DFT results

When the Mössbauer signal from 193Ir nuclei in Ir2CoGa (P4/mmm) is calculated with r2SCAN meta-GGA, the Ir IS vs. Ir metal is -0.72 mm/s.

When LiMnSnS4 (Imma) is calculated with r2SCAN meta-GGA, the E_hull is 4 meV per atom, the cohesive energy Ec is 3.73 eV per atom, the ρ_calc is 3.63 g/cc and the formation energy with SOC is -0.885 eV per atom.

When C14H10ClNO3S (P-1) is calculated with r²SCAN+rVV10, the [1−10]-direction electron mass is 3.9 m0 and the me* at 3° from [110] is 45 m0.

We ran r2SCAN meta-GGA on KNaAmTaO5 (P4/nmm) and found that its mean atomic volume is 14.9 Å^3/atom.